First-principles data

Crystal & System & Functional & Remark & Result \\
\hline
a Ge dangling bond (backed by three Ge) near the interface of SiO2 on Ge(001) & 0.7 Å into the Ge from interface 1, total charge +1, reaction: Ge-H + H on an anion → bare Ge + H2 & HSE06 & one path at one site in one model; the reactants have a lower arrangement; not checked against measurements & initial state (IS) energy with the noninteracting neutral dangling bond, H2 gas molecule and Ge valence-band-edge hole as the reference 0.08 eV \\
trivalent Ge center back-bonded to two Ge atoms and one O atom near the Ge(001)/HfO2 interface & 0.4 Å into the Ge from interface 2, the lower (001) face of Ge against HfO2, total charge +1, reaction: Ge-H + H on an anion → bare Ge + H2 & r2SCAN & one path at one site in one model; not checked against measurements & initial state (IS) energy with the noninteracting neutral dangling bond, H2 gas molecule and Ge valence-band-edge hole as the reference -1.81 eV; energy at the top of the reaction barrier, taking an isolated uncharged dangling bond plus free H2 plus a hole at the germanium valence-band top as zero 1.21 eV \\
Ge dangling bond back-bonded to three O atoms near the GeO2/Ge(001) interface & 3.7 Å into the amorphous GeO2 from interface 2, total charge +1, reaction: Ge-H + H on an anion → bare Ge + H2 & r2SCAN & one path at one site in one model; not checked against measurements & initial state (IS) energy with the noninteracting neutral dangling bond, H2 gas molecule and Ge valence-band-edge hole as the reference -0.82 eV; energy at the top of the reaction barrier, taking an isolated uncharged dangling bond plus free H2 plus a hole at the germanium valence-band top as zero 0.55 eV \\